Calculated properties

## Ag5Te2Se in C2/c, #15, (110) facet, slab thickness = 8.7 Å
DFT-HSE06 results
ionization potential: 5.6 eV